Simulation summary

## the gas-phase dissociative electron attachment e⁻ + Cu(nacnac)(C2H4) → Cu(C2H4) + nacnac⁻, nacnac: N,N'-dimethyl-2,4-pentanediiminato
r²SCAN-D4//ωB97X-D3(BJ) results
remark: not checked against measurements
Eth (thermochemical, 0 K): 3.28 eV

## 4H-SiC (P63mc), Fe on Si's site, on the hexagonal site of Si, net spin 3 μB at charge +1 and 4 μB at charge 0
DD-r²SCAN results
remark: the spin is unsure; such values missed their lab check
vertical emission energy for radiative capture of an electron by the defect in charge state +1: 2.59 eV
vertical electron photoionization energy of the defect in charge state 0: 3.18 eV
vertical emission energy for radiative hole capture at charge state 0: 0.32 eV
vertical absorption energy for exciting a valence band electron to the defect at charge +1: 0.91 eV

## bare Cu(100) surface, ordered monolayer of C6H6O (R-OH → RO* + ½ H2, R = phenyl), 4.51 × 10¹⁴ molecules/cm², 2 per cell
rev-vdW-DF2 results
remark: this kind of calculation missed its lab check
adlayer thickness from the outermost atom of the uncoated surface to that of the adsorbates, disregarding hydrogen: 5.2 angstrom

## Nb_4 on clean monoclinic HfO2(-111), lowest total energy among the structures sampled, no cluster-surface reaction
r²SCAN+rVV10 results
remark: this method missed its lab check; rests on an intact structure that is metastable against reacting with the surface
energy gain per atom on clustering of isolated adatoms (positive if clustering is favourable): 1.97 eV
detachment energy of one atom to an isolated adatom: 2.57 eV

## MFM capacitor at V = 0 (film: Pca21 Hf0.5Zr0.5O2 (001), both electrodes: Mo (110)), 8 cation planes thick, ordered alloy, bcc Mo strained to fit the film, abrupt single-domain model, polarization counted from cubic fluorite, with Mg in place of all the outermost cations and 1 O removed for each outermost cation at its top interface
PBEsol on r²SCAN+rVV10 geometries results
remark: not checked against measurements
difference in electron barrier height averaged over both contacts (upward minus downward polarisation): 0.07 eV
energy of the up-polarized state relative to the down-polarized state: -0.25 J/m^2

## one CH4 molecule on free-standing graphene with a hexagonal pore made by removing one C6 ring, fragments chemisorbed after dissociation
RPBE-D3(0) on r²SCAN+rVV10 geometries results
remark: one such state, which may not be the lowest
largest antiparallel atomic moment, magnitude in the PAW sphere: 0.52 μ_B
maximum atomic magnetic moment, absolute value integrated over the PAW sphere: 0.52 μ_B

## indium gallium oxide (amorphous, 2 In per 1 Ga), O atom (bonded to 3 In; 2.85 Å from the defect) at an O vacancy (charge 0; the missing O was bonded to 2 In and 1 Ga; nearest metals Ga at 1.5 Å, In at 1.9 Å, In at 2.4 Å, In at 3.2 Å and Ga at 3.3 Å)
LAK on r²SCAN geometries results
remark: such values missed their lab check; a learned potential made the glass
electric quadrupole coupling constant C_Q of the O-17 nucleus: 4.50 MHz

## amorphous-phase Ga2O3, reaction Ga-O + H2 → Ga-H + H-O of one molecule with one Ga-O bond, mean of representative bonds, n = 3
r²SCAN+rVV10 results
remark: barely checked against measurements; a learned potential made the glass; probably about 0.2 eV too low, to judge by coupled cluster on molecules; the search is unsure in glasses with a metal; reducing the cations instead may be far more favourable; at some sites the attacked bond doesn't fully break; at some sites a higher saddle may lie on the way
saddle-point energy (isolated molecule + pristine glass taken as zero): 2.16 eV

## α-quartz SiO2(10-10) with 7.6 vicinal silanols per nm², ordered monolayer of the aminosilane C8H21NSi (O-H* + R-SiMe2(NMe2) → O-SiMe2R* + HNMe2, R = butyl), 2.55 × 10¹⁴ molecules/cm², 2 per cell
rev-vdW-DF2 results
remark: this kind of calculation missed its lab check
adlayer thickness from the outermost atom of the uncoated surface to that of the adsorbates, disregarding hydrogen: 6.0 angstrom

## bare Ni(111) surface, ordered monolayer of the carboxylic acid C3H6O2 (R-COOH → RCOO* + ½ H2, R = ethyl), 5.5 × 10¹⁴ molecules/cm², 2 per cell
optB88-vdW on rev-vdW-DF2 geometries results
remark: not checked against measurements
SAM formation energy per molecule vs the unfunctionalized surface and gas-phase precursor (negative if exothermic): -1.10 eV

## 2H-AlN, Al-site Hf adjacent to Al-site Y (Hf_Al–Y_Al), charge 0, spin 1/2, about C1 symmetry, nucleus: Al with 4 N at 1.88 to 1.89 Å, 5.31 Å from the atom with the most spin
DFT-HSE06 results
remark: the isotropic part lacks core polarization
isotropic hyperfine parameter a for ²⁷Al: 21.5 MHz
axial part b of the aluminum-27 hyperfine interaction (A∥ = A_iso + 2b): 0.97 MHz

## amorphous In-Ga-Zn oxide (In:Ga:Zn = 5:1:6), In atom (bonded to 5 O; 3.60 Å from the defect) at an O vacancy (charge 0; the missing O was bonded to 3 In; nearest metals In at 1.5 Å, In at 2.2 Å, In at 2.6 Å, In at 3.5 Å and Zn at 3.5 Å)
DFT-r2SCAN results
remark: not checked against measurements; a learned potential made the glass; includes a lasting rearrangement of the glass; with the core hole its sign may differ
In 1s BE shift (initial state only) vs. mean In BE of the defect-free film: 0.14 eV
ΔEB(In 1s, initial state) with respect to the same site in the defect-free cell: -0.24 eV

## step N2H4* + O* → NH2NH* + OH* on Ru(10-15) with a preadsorbed O coverage of 8.9 nm⁻², supercell area of 1.35 nm²
harmonic transition-state theory on optB88-vdW//rev-vdW-DF2 results
remark: the same calculation in rev-vdW-DF2 missed its lab check on clean surfaces' barriers; the layer rearranges into a higher form than its reference, and a lower one may exist; the search may have missed a lower arrangement of the layer
log10(kf/s⁻¹) at 200 °C, per site at unit coverages: 9.6
log10(kf/s⁻¹) at 300 °C, per site at unit coverages: 10.1
log10(kf/s⁻¹) at 400 °C, per site at unit coverages: 10.5
300 °C reverse rate constant per site at unit coverages, log10(k/s⁻¹): 10.1

## β-Si3N4(0001) surface terminated with 6.0 NH2 and 6.0 NH per nm², band of the scissor of NH2 bonded to Hf and Si (mixed with the scissor of NH2 bonded to Hf; 4 modes per cell) at the reacting site before the step N-HfCl2(NH2)* + NH3 → N-HfCl(NH2)2* + HCl (earlier: HfCl4 binds at N-H and loses Cl as HCl, then NH3 replaces the grafted group's Cl with NH2, releasing HCl), 1.5 nm² surface cell
DFT-PBEsol results
remark: not checked against measurements; rough, from few k-points
integrated IR absorption intensity per cell, summed over both in-plane polarisations: 31 km/mol

## sublimation Mg2(thd)2(dmamp)2(s) → Mg2(thd)2(dmamp)2(g), molecular crystal in the P-1 structure, primitive cell of 1 formula unit
rev-vdW-DF2 results
remark: this method missed its lab check on differences between like compounds; this functional's sublimation energies depend on the pseudopotentials
molar sublimation enthalpy Δ_subH_m(298 K): 170.2 kJ mol⁻¹

## Cu3Sn (Pmmn, No. 59), D0a, cell axes b < c < a, (001) plane sheared toward [010], stress-free in all other components
DFT-r2SCAN results
shear component of the Cauchy stress at an imposed shear strain of 1.4%: 0.80 GPa
shear component of the Cauchy stress at an imposed shear strain of 3.5%: 1.94 GPa
shear component of the Cauchy stress at an imposed shear strain of 7%: 3.68 GPa
shear component of the Cauchy stress at an imposed shear strain of 10.5%: 5.08 GPa
shear component of the Cauchy stress at an imposed shear strain of 12.2%: 5.51 GPa
shear component of the Cauchy stress at an imposed shear strain of 12.8%: 5.54 GPa

## Ti2CN (I41/amd, No. 141), vacancy-assisted Mg migration, ordered compound, not a random alloy, X_Ti–V_Ti pair (X = migrating atom)
PBEsol on r²SCAN geometries results
remark: not checked against measurements
solute–vacancy binding enthalpy at 0 K (positive when the pair is bound): -0.06 eV

## Si (Fd-3m, No. 227), Mo_Si at the 60° perfect dislocation, Burgers vector 1/2⟨110⟩, line along ⟨110⟩, glide plane (111), core structure: glide set, with a 5/7 ring and its core atoms paired along the line, one defect per 15.4 Å of line
HSE06 on r²SCAN geometries results
remark: the same calculation in r2SCAN missed its lab check
defect–dislocation binding energy at EF = EV + 0.23 eV, positive for attraction: 1.32 eV
defect–dislocation binding energy at EF = EV + 0.73 eV, positive for attraction: 1.04 eV

## indium zinc oxide (amorphous, 5 In per 1 Zn), O atom (of those within 4 Å) whose 1s level changes most at an O vacancy holding one H (charge -1; with two electrons trapped on metals)
HSE06 ΔSCF on r²SCAN geometries results
remark: not checked against measurements; a learned potential made the glass; without the cell's charged background, about 0.2 eV higher per unit of positive charge; most sites may ionize in a larger cell; some sites aren't minima in HSE06; most sites are probably less stable than at charge +1
mean O 1s core-level binding-energy shift over 13 sites (relative to the O mean in the defect-free film): -0.36 eV
O 1s binding energy minus its mean over O atoms in the defect-free film, lowest of 13 sites: -1.00 eV
O 1s core-level shift (CLS) from the mean O 1s BE of the defect-free film, maximum across 13 sites: 0.12 eV
average O 1s binding energy shift of the 4 O atoms coordinated by 3 In, with respect to the O average in the defect-free film: -0.50 eV
average O 1s binding energy shift of the 7 O atoms coordinated by 4 In, with respect to the O average in the defect-free film: -0.19 eV

## amorphous oxide with a metal composition of In:Ga:Zn = 2:1:3, O atom (bonded to 2 In and 2 Zn at 1.99 to 2.28 Å), melt-quench model no. 4, without defects
r²SCAN with semicore states results
remark: such values missed their lab check; a learned potential made the glass
electric quadrupole coupling constant C_Q of the O-17 nucleus: 2.82 MHz

## CH2CHNCCH2* dissociation to CH2CNCCH2* + H* on the CoSi2(110) surface exposing both Co and Si
harmonic transition-state theory on rev-vdW-DF2 results
remark: this method missed its lab check on barriers
300 °C reverse rate constant per site at unit coverages, log10(k/s⁻¹): 7.5
reactive sticking coefficient at 300 °C (log10): 0.0

## SiO2-covered 4H-SiC(11-20), Si atom (bonded to 2 O at 1.64 to 1.69 Å, 1 C at 1.86 Å and 1 Si at 2.48 Å; 1.5 Å from the defect's centre; 0.6 Å into the amorphous SiO2 from the interface) at an O vacancy (charge 0; 1.7 Å into the amorphous SiO2 from the interface) in a stack
DFT-HSE06 results
remark: one small model of the interface
Si IAO charge (ground state): 1.16 e

## HCOOH* → HCO* + OH* on (CH3)3CN/Mo(110) ((CH3)3CN precoverage = 2.9 nm⁻²), supercell area of 1.75 nm²
rev-vdW-DF2 results
remark: this method missed its lab check on clean surfaces' barriers; any barrier to entering the layer is left out
ETS relative to the gas-phase reactant: -0.95 eV

## InAs (F-43m) with Y on 3.12% of the In sites (5.6×10²⁰ cm⁻³), periodic array of neutral dopants, at the undoped r2SCAN+rVV10 lattice, no spin-orbit coupling
HSE06 on r²SCAN geometries results
remark: not checked against measurements
centroid of the Y d resonance in the conduction band with respect to the VBM: 2.73 eV
E_bottom(Y d level in CB) − EV: 2.73 eV
high-energy edge of the yttrium d level in the conduction band, measured from the top of the valence band: 2.73 eV
electron occupancy of the resonant Y d level in the CB: 0.0 %
Y contribution to the Y d-derived level in the conduction band: 28 %

## interstitial H near the interface of SiO2 on Si(001) (model 2), 1.1 Å into the Si from interface 1, bonded to 2 Si at charge +1, bonded to 1 Si at charge -1
DFT-r2SCAN results
remark: one site in one model; shallow levels aren't counted; includes a wider rearrangement of the stack; its depth differs with its charge
stable charge state q for EF = EV (Si): 1 e
stable charge state with the Fermi level at the conduction band minimum of Si: -1 e

## amorphous oxide with a metal composition of In:Ga:Zn = 1:2:1, In atom (neighbours O at 2.07, 2.08, 2.08, 2.10 and 2.63 Å; nearest metal Ga at 2.97 Å; 2.81 Å from the defect) at interstitial H (charge +1; as a hydroxyl; nearest metals Ga at 2.3 Å, Ga at 2.4 Å, In at 2.8 Å, Ga at 2.9 Å and In at 3.0 Å)
LAK ΔSCF on r²SCAN geometries results
remark: not checked against measurements; a learned potential made the glass; includes a lasting rearrangement of the glass; without the cell's charged background, about 0.2 eV higher per unit of positive charge
In 3d core-level binding energy shift relative to the In average in the defect-free film: 0.52 eV

## amorphous In-Ga-Zn oxide (In:Ga:Zn = 3:1:1), O atom (bonded to 4 In; 3.97 Å from the defect) at interstitial H (charge +1; as a hydroxyl; nearest metals Ga at 2.4 Å, Zn at 2.4 Å, Zn at 2.7 Å, In at 3.0 Å and In at 3.2 Å)
DFT-r2SCAN results
remark: such values missed their lab check; a learned potential made the glass
electric quadrupole coupling constant C_Q of the O-17 nucleus: -2.00 MHz
EFG tensor asymmetry: 0.05

## GaN(10-10) with one OH on each surface Ga atom and one H on each surface N atom, C atom (in C3H9Si; bonded to 3 H and Si; one of 3 alike) of reacted SiMe3Cl (split into C3H10OSi (with OH from the slab, with no bond to the surface) and Cl (on Ga)), surface concentration Γ = 1.01 nm⁻²
r²SCAN ΔSCF on r²SCAN+rVV10 geometries results
remark: its lab check passed, but had no case like this; other products may be lower
BE(C 1s) relative to E_vac of the surface prior to adsorption (single-line experimental calibration): 288.77 eV

## loss of one H atom from adsorbed CH3CHCH3 to the surface, forming CH3CCH3* and H*, on Al-terminated NiAl(100)
rev-vdW-DF2 results
remark: not checked against measurements
reaction energy relative to isolated adsorbed species, without coadsorbate interactions: 0.01 eV

## amorphous In-Zn oxide (In:Zn = 1:5), Zn atom (bonded to 4 O at 1.98 to 2.02 Å) (the lower in coupling of 2 such), defect-free, quenched sample 5
LAK on r²SCAN geometries results
remark: such values missed their lab check; a learned potential made the glass
⁶⁷Zn NMR quadrupolar coupling parameter C_Q: -13.6 MHz

## Pca2₁ Hf0.5Zr0.5O2 with 3.12% Ba on cation sites, compensated by vacancies on 1.56% of O sites, (111) film, equibiaxial strain -1%, one SQS realization (Zr16Hf15BaO63), lowest unconstrained path found for polarization switching in 32 f.u.
r²SCAN+rVV10 results
volume per cation site at the transition state: 33.73 Å³
computed Eg (at the transition state): 4.32 eV

## gaseous SeOCl, name: chlorooxoselenium
binary-encounter-Bethe (BEB) theory on Hartree-Fock orbitals with an ωB97M-V threshold results
remark: this method missed its lab check
σ_max (total electron-impact ionization): 7.65 Å²